Simulation summary

## ilmenite CdSnO$_3$ (R-3)
hybrid DFT (HSE06) results
calculated band gap: 2.8 eV
expt.: band gap 3.07 eV (ilmenite)

## SrO$_2$ (C2/c)
DFT (r2SCAN) results
EFG V$_{zz}$ (Sr): 1.75 ×10²¹ V/m²
electric field gradient asymmetry η at the strontium nucleus: 0.71
magnitude of e²qQ/h at the Sr site: 12.9 MHz
max. NQR freq. (Sr): 2.06 MHz
EFG V$_{zz}$ (O): 29.8 ×10²¹ V/m²
electric field gradient asymmetry η at the oxygen nucleus: 0.08

## CrTaO5 (Pnma)
r²SCAN+U results
maximum ρλ over the transport axes: 248 ×10⁻¹⁶ Ω m²
current spin polarization: 100 %

## LuHSe (P-6m2)
DFT (r2SCAN) results
electron effective mass for density of states calculations: 0.29 mₑ
effective density of states in the conduction band at 300 K: 3.9e+18 cm^-3
energy separation between the two lowest conduction bands: 2.00 eV
m$_h$*: 0.22 mₑ
m*$_{DOS}$,h: 0.28 mₑ
N$_V$ (300 K): 3.6e+18 cm^-3

## Ba$_2$LaTaO$_6$ (C2/m)
DFT (r2SCAN) results
m$_e$*: 0.81 mₑ

## In3Ga2Sn4 (C2/c)
DFT (r2SCAN) results
calculated band gap: 0.0 eV

## Sr$_5$Ga$_2$ (Ibam)
DFT (r2SCAN) results
closest Sr–Ga contact distance: 3.22 Å

## BaGa$_4$Te$_7$ (Pmn2$_1$)
r²SCAN+rVV10 results
stiffness matrix element C$_{11}$: 50.0 GPa
stiffness matrix element C$_{12}$: 16.3 GPa
stiffness matrix element C$_{13}$: 9.5 GPa
stiffness matrix element C$_{22}$: 51.1 GPa
stiffness matrix element C$_{23}$: 6.6 GPa
stiffness matrix element C$_{33}$: 49.6 GPa

## La$_6$Al$_2$O (Fm-3m)
DFT (r2SCAN) results
electron occupation of the 2p subshell per oxygen atom: 4.6
barycentre of the filled part of the O 2p band referenced to the Fermi energy: -5.60 eV

## CsAg$_3$S$_2$ (C2/m)
hybrid DFT (HSE06) results
calculated direct band gap: 1.33 eV
calculated E$_g$^SOC: 1.30 eV

## Ca$_2$Ag$_3$F$_8$ (C2/m)
hybrid DFT (HSE06) results
largest sphere-integrated Ag moment magnitude: 0.31 Bohr magnetons

## VIr$_4$Ga$_3$ (I4/mmm)
DFT (r2SCAN) results
ΔE$_f$: -0.5 eV/atom

## CaB4S7 (Pmn21)
DFT (r2SCAN) results
valence-band separation E$_{v1}$ − E$_{v2}$: 0.00 eV

## HfPd$_8$In$_2$ (C2/m)
DFT (r2SCAN) results
perceptual lightness L*: 79
CIELAB a*: 2
CIE 1976 b* coordinate: 0.00
colour coordinate C* (CIELAB): 2

## MnRhS$_4$ (P2$_1$/c)
DFT (r2SCAN) results
electron occupation of the 3d subshell per manganese atom: 6.0
barycentre of the filled part of the Mn 3d band referenced to the Fermi energy: -1.37 eV
electron occupation of the 4d subshell per rhodium atom: 7.9
barycentre of the filled part of the Rh 4d band referenced to the Fermi energy: -3.44 eV
electron occupation of the 3p subshell per sulfur atom: 4.2
barycentre of the filled part of the S 3p band referenced to the Fermi energy: -5.16 eV

## BaAg$_6$Si$_2$ (P4/mmm)
DFT (r2SCAN) results
partial DOS of Ba 5d states at E$_F$ per eV and Ba atom: 0.36
partial DOS of Ag 4d states at E$_F$ per eV and Ag atom: 0.046
partial DOS of Si 3p states at E$_F$ per eV and Si atom: 0.40

## Bi(N$_3$)$_3$ (P-1)
r²SCAN+rVV10 results
stiffness matrix element C$_{44}$: 14.5 GPa
stiffness matrix element C$_{55}$: 14.5 GPa
stiffness matrix element C$_{66}$: 13.1 GPa
stiffness matrix element C$_{14}$: 1.3 GPa
stiffness matrix element C$_{15}$: -2.4 GPa
stiffness matrix element C$_{16}$: -5.8 GPa

## V2Mo3Al (C2/m)
DFT (r2SCAN) results
ΔE$_f$: -0.1 eV/atom

## C12H10Eu2O16 (P-1)
r²SCAN+rVV10 results
effective mass of electrons (15° from the normal to the a–c plane): 18 mₑ

## Ba$_2$Sr$_3$Sb$_4$ (P2$_1$/c)
r²SCAN+rVV10 results
⟨V$_{Bader}$⟩(Ba): 30.5 Å^3
⟨V$_{Bader}$⟩(Sr): 21.7 Å^3
⟨V$_{Bader}$⟩(Sb): 51.7 Å^3

## RbIn$_4$Br$_5$ (I4/m)
hybrid DFT (HSE06) results
calculated band gap: 2.3 eV

## Bi$_{12}$CrO$_{20}$ (I23)
r²SCAN+U results
cell volume per atom: 16 A^3/atom

## KCrP$_2$SeS$_6$ (C2)
r²SCAN+rVV10 results
cell volume per atom: 24 A^3/atom

## Ba$_5$Au$_4$Zn (P4/mmm)
DFT (r2SCAN) results
reflection dip wavelength λ$_{dip}$: 410 nm
dip reflectivity R$_{dip}$: 11 %